Calculated properties

[DFT-r2SCAN] non-crystalline In–Ga–Zn oxide with [In]:[Ga]:[Zn] = 1:3:6, Zn atom (bonded to 4 O; 3.86 Å from the defect) at an O vacancy with one H 3.6 Å away (charge -1; as H on metal; the missing O was bonded to 4 Zn; the metals nearest to the vacant site are Zn at 1.6 Å, In at 1.6 Å, Zn at 1.9 Å, Zn at 3.3 Å and Zn at 3.5 Å) (remark: such values missed their lab check; a learned potential made the glass; metals trap two of the electrons, and in HSE06 such forms are almost never as stable as charge +1): quadrupole coupling C_Q of ⁶⁷Zn = 26.7 MHz, field-gradient asymmetry η = 0.06
[DFT-HSE06] HfZrO4 in Pc, Mg on Hf's site next to Ti on Hf's site, polar orthorhombic phase, Hf and Zr in alternate (001) planes, charge -1, spin 1/2, about C1 symmetry, nucleus: O with 1 Mg at 2.10 Å, 1 Hf at 2.28 Å and 1 Zr at 2.29 Å, with the most spin (remark: this charge is never the stable one): net p spin on the atom (in its PAW sphere) = 0.692 electrons
[TASK] interstitial H near the interface of Al2O3 on As-terminated GaAs(001), 2.4 Å into the GaAs from interface 2, the lower As-terminated (001) face of GaAs against Al2O3, bonded to 1 As at charge +1, bonded to 1 Ga at charge -1 (remark: one site in one model; one charge is only metastable; its depth differs with its charge; the same calculation in HSE06 missed its lab check): transition level above valence band of GaAs (+1/0) = 2.15 eV, transition level above valence band of GaAs (0/-1) = -0.09 eV
[DFT-HSE06] P21/c Hf0.75Zr0.25O2 with 6.25% of the cations replaced by Mg, charge-balanced by O vacancies at 3.12% site concentration, σ = 0, single SQS configuration, Hf23Zr7Mg2O62 (remark: not checked against measurements): shortest edge of the pseudocubic cell = 5.135 Å, middle edge of the pseudocubic cell = 5.155 Å, longest edge of the pseudocubic cell = 5.297 Å
[DFT-r2SCAN] beta-trisilicon tetranitride, H_i-O_N pair, N site with 3 Si ligands, mean bond length 1.73 Å, net spin moment 1 μB when the charge is -1 and 0 μB when it is -2, metastable geometry at charge -2 (remark: one charge is never the lowest (negative U); the pair isn't bound at some charges; such energies were too low in their lab check): vertical photoionization energy (electron release from charge -2) = 2.25 eV, vertical emission energy if radiative (hole capture at charge -2) = 2.73 eV
[DFT-PBEsol] zirconium mononitride in Fm-3m, cubic, W randomly substituted for Zr, concentration 6% on the zirconium sublattice, 2.9 per 100 sites overall: root-mean-square displacement of the atoms from their lattice sites = 0.03 Å, largest principal strain against the perfect crystal at equal volume (in any cell, uncertain by up to 2 points) = 0.2 %
[r2SCAN+rVV10] tetragonal (P42/nmc) HfO2 with Pr on 18.8% of the cation sites and compensating vacancies on 4.69% of the O sites, stress-free, one quasi-random Hf26Pr6O61 cell (remark: the tetragonal cell is distorted, and is tetragonal only on average; nearer to cubic than to tetragonal): mean Born effective charge of Pr = 4.14 e, mean Born effective charge of Hf = 5.21 e, mean Born effective charge of O = -2.63 e
[rev-vdW-DF2] hydroxylated α-Al2O3(0001), with 15.3 bridging OH per nm², band of the symmetric Si-Cl stretch of Cl bonded to Si (mixed with the motion of the slab's own bonds; skeletal bend at Al bonded to six O; one mode per cell) at the reacting site after the step O-H* + Si(nPr)Cl3 → O-Si(nPr)Cl2* + HCl, 1.4 nm² cell (remark: not checked against measurements; the product may have lower forms; less sure, as it couples to atoms that were held): infrared intensity (per cell, field normal to the surface) = 5.0 km/mol
[HISS] In vacancy near the interface of Al2O3 on In-terminated InP(001), distance into InP from interface 1 of 1.2 Å, interface 1 being the upper (001) face of InP with cation termination, against Al2O3, neighbours 2 O + 2 P (remark: one site in one model; shallow levels aren't counted; the defect moves or rebonds away from this site; includes a wider rearrangement of the stack; a charge may be bound only by the small cell): stable charge with the Fermi level at the VBM of InP = 3 e, stable charge with the Fermi level at the CBM of InP = -1 e
[LC-ωPBE-D3(BJ)/SMD//B3LYP-D4] the aqueous cleavage of the Zn-Te bond of Zn(OH)(H2O)2-TeH (a cluster model of ZnTe) by acid hydrolysis with H3O⁺, 3 further explicit waters, etchant at 1 mol/L, hydrolysis (remark: this method missed its lab check; the change with temperature is unreliable; the metal has fewer neighbors than in many solids, so may react far more easily than its film; the metal may hold too few waters; ωB97M-V's barriers on metals are below measured ones): log10 of the Eyring rate per bond in s⁻¹ (80 °C, 1 mol/L of etchant) = 6.4, log10 of the Eyring rate per bond in s⁻¹ (160 °C, 1 mol/L of etchant) = 7.8
[RPBE//r2SCAN+rVV10] trimethylsilylated amorphous SiO2 (2.1 OSi(CH3)3 nm⁻², 2.1 OH nm⁻²), etch step (*O)3Si(OSi(CH3)3) + HCl(g) → (*O)3SiCl + Si(CH3)3(OH)(g) (HCl replacing OSi(CH3)3), initial coordination shell of the reacting Si: 4 O at 1.59, 1.61, 1.65 and 1.65 Å, scissile bond 1.59 Å, supercell area 1.45 nm² (remark: r2SCAN+rVV10 missed its lab check on barriers; a higher saddle may lie on the way; one patch of a glass that a learned potential made; one site of one small amorphous model; the saddle covers only a later part of the step; the saddle covers only part of the step): reverse barrier (from the adsorbed products) = 0.89 eV
[r2SCAN+rVV10] wurtzite GaN co-doped with Zn (25% of cation sites) and Mo (8.33% of cation sites), σ = 0, single SQS configuration, Ga32Zn12Mo4N48 (remark: an electronic state is unsure): mean bond length of Mo = 1.870 Å
[DFT-HSE06] diamond (carbon), point defect Mo_C, charge 0, spin 1, about Td symmetry, nucleus: C with 4 C at 1.50 to 1.56 Å, 2.59 Å from the atom with the most spin, mean of 12 alike: isotropic ¹³C hyperfine coupling a = 20.8 MHz, axial ¹³C hyperfine coupling b (A∥ = a + 2b) = 1.64 MHz, net spin on the atom (in its Voronoi cell) = 0.025 electrons, net s spin on the atom (in its PAW sphere) = 0.006 electrons, net p spin on the atom (in its PAW sphere) = 0.012 electrons
[PBEsol on r2SCAN geometries] substitutional Ti on the W site in amorphous Ru46W28N26, arithmetic mean over sites (remark: not checked against measurements; a learned potential made the glass; only 2 sites gave a value): substitution energy (against bulk Ti and bulk W) = -1.86 eV
[DFT-r2SCAN] H-for-O substitution in a monoclinic HfO2(010) stack with TiN(001) electrodes on both sides and 7.5 extra O per nm², 3-fold Hf-coordinated site in m-HfO2, 10.0 Å from the electrode's outermost plane at interface 1, 9.4×10¹³ cm⁻² (remark: one site in one model; not checked against measurements): formation energy at the electrode's Fermi level (against H2 molecules and O2 molecules) = 4.67 eV
[DFT-HSE06] orthorhombic yttrium trifluoride in Pnma, orthorhombic, point defect H_F, Wyckoff site 8d, coordinated by 3 Y and 8 F at an average distance of 2.55 Å (remark: a charge may not be stable; a further charge may be stable; the carriers may be the host's own): lowest stable charge = -4 e